At the DFT-LDA level, tetragonal BaPdSi3 (I4mm) shows a formation energy of -0.61 eV atom⁻¹.

According to SCAN+rVV10, tetragonal Zr4Si4Se3S (I4mm) has a formation energy of -1.23 eV atom⁻¹.

At the HSE06 hybrid DFT level, cubic Ru4ZrGe3 (Im-3m) shows a formation energy of -0.59 eV atom⁻¹.

At the HSE06 hybrid DFT level, monoclinic Ca2SrWO6 (C2/m) shows a formation energy of -2.75 eV atom⁻¹.